When ZrB₂ (space group P6/mmm, #191) (AlB₂ structure, under uniaxial tensile stress along [2-1-10]) is calculated with r2SCAN meta-GGA (remark: past the first instability in r2SCAN), the distance between the B-B neighbours that the load stretches most (at 12.5% tensile strain) is 2.027 Å, the distance between the B-B neighbours that the load stretches most (at 15% tensile strain) is 2.066 Å, the distance between the B-B neighbours that the load stretches most (at 17.5% tensile strain) is 2.103 Å, the distance between the B-B neighbours that the load stretches most (at 20% tensile strain) is 2.141 Å, the distance between the B-B neighbours that the load stretches most (at 22.5% tensile strain) is 2.180 Å and the distance between the B-B neighbours that the load stretches most (at 25% tensile strain) is 2.218 Å. When HfB₂ (space group P6/mmm, #191) (AlB₂ structure, under uniaxial tensile stress along [10-10]) is calculated with r2SCAN meta-GGA, the distance between the B-B neighbours that the load stretches most (at 11.3% tensile strain) is 2.173 Å, the distance between the B-B neighbours that the load stretches most (at 12.5% tensile strain) is 2.232 Å, the distance between the B-B neighbours that the load stretches most (at 13.8% tensile strain) is 2.292 Å and the distance between the B-B neighbours that the load stretches most (at 15% tensile strain) is 2.352 Å.